Calculated properties

r2SCAN meta-GGA predicts that Bi1 Nb1 O6 Ti1 in No. 1 has a V/N of 13 Å^3/atom.
r2SCAN+rVV10 predicts that Sr2PtAl in R3m has a V/N of 34 Å^3/atom.